DFT results

Task: estimate the PBEsol result for GaAl3N4 [Amm2] (+2% uniaxial strain along [100], other dimensions held).
Answer: elastic strain energy 5.007 meV/atom and σ (uniaxial, tension positive) 7.497 GPa